Simulation summary

- CaPtW$_{3}$O$_{12}$ (R-3, no. 148): DFT (r2SCAN) formation energy -2.11 eV/atom
- BiSc$_{2}$O$_{5}$ (P1, no. 1): the learned potential PET-MAD, at its own relaxed structure and not DFT's volume in a learned potential, at its own relaxed structure 12.89 Å³ per atom, formation energy in a learned potential, at its own relaxed structures -2.763 eV per atom, energy above rivals in a learned potential, at its own relaxed structures 72 meV per atom
- CuCoO2 (P42/mmc): r2SCAN+U bulk modulus 150 GPa
- Co$_{2}$Be (I4/mcm, no. 140): DFT (r2SCAN) largest atomic moment 1.75 μB, magnetisation 1.31 T, size of the spin polarisation at Fermi level 56 %, lead of parallel spins over the best other order 75 meV per magnetic atom
- MnFe$_{3}$B$_{2}$ (Pmmn, no. 59): PBEsol+DMFT at 600 K with a fixed double counting magnetic ions' share of the states at the poorer edge of the gap by DMFT, taken as 0 if there is no gap or a wide band sets it 0.00 %
- Zr$_{2}$CuSi (P2$_{1}$/m, no. 11): DFT (r2SCAN) formation energy -0.61 eV/atom
- K$_{3}$OsNb$_{2}$O$_{9}$ (Cmcm, no. 63): DFT (r2SCAN) shear modulus 124 GPa, Young's modulus 309 GPa
- PtSn$_{3}$O$_{5}$ (P2$_{1}$/c, no. 14): r2SCAN+rVV10 density 8.77 g/cm³, energy above competing phases 56 meV/atom, cohesive energy 5.07 eV/atom, states at Fermi level 0.10 per eV per atom
- Ni4Si3 (Pmc21): DFT (r2SCAN) formation energy -0.48 eV/atom
- KNiCoTe2 (I-4m2): r2SCAN+rVV10 volume 23.7 Å³/atom
- AgPdNbO$_{4}$ (Imma, no. 74): DFT (r2SCAN) formation energy -1.50 eV/atom
- Sc$_{4}$Zr$_{5}$S$_{9}$ (P-6m2, no. 187): r2SCAN+rVV10 volume 17.6 Å³/atom
- Li$_{5}$BiO (Pnma, no. 62): r2SCAN+rVV10 volume 14.5 Å³/atom
- Ir$_{2}$Si$_{3}$ (Pbcn, no. 60): DFT (r2SCAN) density 9.91 g/cm³, energy above competing phases 249 meV/atom, cohesive energy 6.09 eV/atom, states at Fermi level 0.13 per eV per atom
- Y$_{3}$WN$_{5}$ (R-3m, no. 166): DFT (r2SCAN) theoretical band gap 1.27 eV
- Cu$_{4}$Cd$_{4}$MnFe$_{3}$Sn$_{4}$O$_{20}$ (Pmm2, no. 25): r2SCAN+U formation energy -1.53 eV/atom